First-principles data

When C₅H₄MgN₂O₅ (P2₁) is calculated with r²SCAN+rVV10 and r²SCAN, the maximum longitudinal piezoelectric coefficient e33* is 0.12 C/m2, the absolute value of the hydrostatic piezoelectric charge coefficient is 0.3 pC/N, the square of the maximum thickness-mode electromechanical coupling factor is 0.6 %, the k²_max (thickness-shear mode) is 1.2 %, the largest thin-film piezoelectric coefficient e31,f is 0.13 C/m2 and the maximum harvesting FOM (e31,f)²/(ε_0ε_r) is 0.43 GPa. When Bi3 In1 Se6 (Cmc2₁) is calculated with r²SCAN+rVV10 and r²SCAN, the maximum longitudinal piezoelectric coefficient e33* is 1.92 C/m2, the longitudinal piezoelectric d constant maximised over direction is 61.9 pC/N, the largest shear piezoelectric strain coefficient is 149 pC/N, the maximum longitudinal piezoelectric voltage coefficient is 74.8 mV m/N, the square of the maximum thickness-mode electromechanical coupling factor is 6.9 % and the k²_max (thickness-shear mode) is 17.1 %. We ran DFT (r2SCAN) on La1 O6 Ta1 Ti1 (C2) and found that its maximum longitudinal piezoelectric coefficient e33* is 0.15 C/m2, its longitudinal piezoelectric d constant maximised over direction is 1.4 pC/N, its largest shear piezoelectric strain coefficient is 2.4 pC/N, its absolute value of the hydrostatic piezoelectric charge coefficient is 0.2 pC/N, its maximum longitudinal piezoelectric voltage coefficient is 5.2 mV m/N and its square of the maximum thickness-mode electromechanical coupling factor is 0.0 %. We ran DFT (r2SCAN) on Ag2 Be1 S4 Sn1 (I-42m) and found that its maximum longitudinal piezoelectric coefficient e33* is 0.21 C/m2, its longitudinal piezoelectric d constant maximised over direction is 3.6 pC/N, its largest shear piezoelectric strain coefficient is 7.6 pC/N, its absolute value of the hydrostatic piezoelectric charge coefficient is 0.0 pC/N, its maximum longitudinal piezoelectric voltage coefficient is 42.8 mV m/N and its square of the maximum thickness-mode electromechanical coupling factor is 0.5 %. When Nb1 O4 Sn1 (Cm) is calculated with DFT (r2SCAN), the maximum longitudinal piezoelectric coefficient e33* is 1.53 C/m2, the longitudinal piezoelectric d constant maximised over direction is 10.1 pC/N, the largest shear piezoelectric strain coefficient is 26.4 pC/N, the absolute value of the hydrostatic piezoelectric charge coefficient is 6.5 pC/N, the maximum longitudinal piezoelectric voltage coefficient is 27.1 mV m/N and the square of the maximum thickness-mode electromechanical coupling factor is 3.5 %. When C1 F1 Mg1 O3 Rb1 (P-62m) is calculated with DFT (r2SCAN), the maximum longitudinal piezoelectric coefficient e33* is 0.09 C/m2, the longitudinal piezoelectric d constant maximised over direction is 1.2 pC/N, the largest shear piezoelectric strain coefficient is 2.4 pC/N, the absolute value of the hydrostatic piezoelectric charge coefficient is 0.0 pC/N, the maximum longitudinal piezoelectric voltage coefficient is 18.6 mV m/N and the square of the maximum thickness-mode electromechanical coupling factor is 0.1 %. When BaCl₂ (barium dichloride) (P-62m) is calculated with r²SCAN+rVV10 and r²SCAN, the maximum longitudinal piezoelectric coefficient e33* is 0.40 C/m2, the longitudinal piezoelectric d constant maximised over direction is 12.8 pC/N, the largest shear piezoelectric strain coefficient is 25.5 pC/N, the absolute value of the hydrostatic piezoelectric charge coefficient is 0.0 pC/N, the maximum longitudinal piezoelectric voltage coefficient is 143 mV m/N and the square of the maximum thickness-mode electromechanical coupling factor is 3.2 %. When Al5Sb3Se3 (Pmm2) is calculated with r²SCAN+rVV10 and r²SCAN, the maximum longitudinal piezoelectric coefficient e33* is 0.17 C/m2, the longitudinal piezoelectric d constant maximised over direction is 2.7 pC/N, the largest shear piezoelectric strain coefficient is 7.2 pC/N, the absolute value of the hydrostatic piezoelectric charge coefficient is 0.7 pC/N, the maximum longitudinal piezoelectric voltage coefficient is 32.6 mV m/N and the square of the maximum thickness-mode electromechanical coupling factor is 0.4 %. When brownmillerite Sr₂In₂O₅ (Ima2) is calculated with DFT (r2SCAN), the maximum longitudinal piezoelectric coefficient e33* is 0.94 C/m2, the longitudinal piezoelectric d constant maximised over direction is 9.5 pC/N, the largest shear piezoelectric strain coefficient is 15.2 pC/N, the absolute value of the hydrostatic piezoelectric charge coefficient is 0.1 pC/N, the maximum longitudinal piezoelectric voltage coefficient is 61.5 mV m/N and the square of the maximum thickness-mode electromechanical coupling factor is 3.5 %. We ran r²SCAN+U and HSE06 on Mg1 O12 V5 (P1) and found that its maximum longitudinal piezoelectric coefficient e33* is 0.27 C/m2, its longitudinal piezoelectric d constant maximised over direction is 3.2 pC/N, its largest shear piezoelectric strain coefficient is 5.9 pC/N, its absolute value of the hydrostatic piezoelectric charge coefficient is 2.1 pC/N, its maximum longitudinal piezoelectric voltage coefficient is 32.8 mV m/N and its square of the maximum thickness-mode electromechanical coupling factor is 0.7 %. We ran DFT (r2SCAN) on Al1 Ga3 P4 (P-43m) and found that its maximum longitudinal piezoelectric coefficient e33* is 0.12 C/m2, its longitudinal piezoelectric d constant maximised over direction is 0.8 pC/N, its largest shear piezoelectric strain coefficient is 1.5 pC/N, its absolute value of the hydrostatic piezoelectric charge coefficient is 0.0 pC/N, its maximum longitudinal piezoelectric voltage coefficient is 8.7 mV m/N and its square of the maximum thickness-mode electromechanical coupling factor is 0.1 %. When Al1 Ba1 Ge1 H1 (P3m1) is calculated with DFT (r2SCAN), the maximum longitudinal piezoelectric coefficient e33* is 0.28 C/m2, the longitudinal piezoelectric d constant maximised over direction is 3.0 pC/N, the largest shear piezoelectric strain coefficient is 3.7 pC/N, the absolute value of the hydrostatic piezoelectric charge coefficient is 5.7 pC/N, the maximum longitudinal piezoelectric voltage coefficient is 18.8 mV m/N and the square of the maximum thickness-mode electromechanical coupling factor is 0.7 %.